DFT results

H diffusion along the coincidence interface of Mo(110) with N-terminated wurtzite AlN(000-1), matched at 6:5 surface cells, rotated by 19.5°, AlN strained by 1.4% and -0.6%
functional: RPBE
remark: the same calculation in r2SCAN missed its lab check; an idealized interface
migration barrier of the interstitial H (along [-111]): 0.67 eV
migration barrier of the interstitial H (along [1-12]): 0.67 eV